Simulation summary

Formula  Case  Functional  Shortest F–Mo interatomic distance [Å]  Bader charge q<sub>B</sub> of the F impurity [e]  Grain boundary expansion relative to the clean boundary, measured along the boundary normal [Å]
F-doped Σ5 (001) twist grain boundary of bcc Mo  solute in interstitial positions, 2.01 per nm² of boundary area  r2SCAN meta-GGA  2.30  -0.83  0.10